Relaxed structures from a DFT study of the reaction Ni(PF3)* → Ni* + PF3* on Ni-terminated δ-Ni2Si(100) (axes b < a < c) precovered with 1.9 PF3 per nm²

They can include metastable forms and reference structures, such as a clean host or a free molecule. Learned potentials proposed many of the starting structures, and made any amorphous part.

A slab (F6Ni48P2Si24), relaxed in rev-vdW-DF2 with the first 32 atoms held:
80
Lattice="10.2355 0 0 -0.551 10.2207 0 0 0 22.5" pbc="T T F"
Ni 0.311 1.679 6
Ni 7.85 4.234 6
Ni 5.154 6.789 6
Ni 2.457 9.344 6
Ni 4.737 0.949 6.646
Ni 2.041 3.504 6.646
Ni 9.58 6.059 6.646
Ni 6.883 8.614 6.646
Si 9.008 0.055 6.872
Si 6.311 2.61 6.872
Si 3.615 5.165 6.872
Si 0.918 7.72 6.872
Si 2.542 1.332 7.232
Si -0.155 3.887 7.232
Si 7.384 6.443 7.232
Si 4.687 8.998 7.232
Ni 8.507 2.226 7.459
Ni 5.81 4.782 7.459
Ni 3.114 7.337 7.459
Ni 0.417 9.892 7.459
Ni 6.777 0.401 8.104
Ni 4.081 2.956 8.104
Ni 1.384 5.511 8.104
Ni 8.923 8.067 8.104
Ni 0.762 2.154 8.508
Ni 8.3 4.709 8.508
Ni 5.604 7.264 8.508
Ni 2.907 9.819 8.508
Ni 9.268 0.329 9.154
Ni 6.571 2.884 9.154
Ni 3.874 5.439 9.154
Ni 1.178 7.994 9.154
Si 4.992 1.226 9.318
Si 2.298 3.775 9.338
Si 9.842 6.328 9.317
Si 7.144 8.889 9.322
Si 8.727 2.457 9.796
Si 6.035 5.021 9.786
Si 3.34 7.574 9.787
Si 0.635 10.124 9.796
Ni 2.771 1.578 9.919
Ni 0.078 4.13 9.918
Ni 7.618 6.688 9.911
Ni 4.919 9.244 9.909
Ni 4.489 3.412 10.537
Ni 1.816 5.943 10.537
Ni 7.175 0.832 10.575
Ni 9.332 8.485 10.575
Ni 0.346 1.717 11.041
Ni 7.886 4.267 11.051
Ni 5.193 6.832 11.052
Ni 2.487 9.379 11.051
Ni 4.71 0.925 11.536
Ni 9.56 6.033 11.534
Ni 6.869 8.599 11.543
Ni 2.017 3.478 11.569
Si 2.522 1.311 12.247
Ni 8.486 2.195 12.235
Si 6.246 2.547 12.182
Si -0.175 3.867 12.245
Ni 5.784 4.76 12.23
Si 7.373 6.43 12.226
Ni 3.093 7.307 12.232
Si 0.858 7.65 12.198
Si 4.676 8.985 12.224
Ni 0.386 9.87 12.231
Si 8.38 10.196 12.248
Si 3.543 5.089 12.279
Ni 4.047 2.91 12.883
Ni 1.341 5.473 12.884
Ni 6.728 0.379 12.967
Ni 8.902 8.019 12.966
P 6.535 0.492 15.031
P 9.01 7.8 15.024
F 5.742 1.718 15.641
F 9.682 6.485 15.593
F 5.24 9.568 15.822
F 7.821 0.594 15.942
F 7.688 7.756 15.887
F -0.424 8.843 15.893
